Formula, Case, Functional, Distance between the central Sc atom and a coordinating C atom [Å], Internuclear separation R(Sc–O) [Å], θ(C–Sc–C) [deg], θ_min(C–Sc–O) [deg], Maximum bond angle θ(C-Sc-O) [deg]
gaseous ScEt2(OH), name: diethyl(hydroxo)scandium, ωB97X-D3(BJ), 2.170, 1.879, 118, 119, 120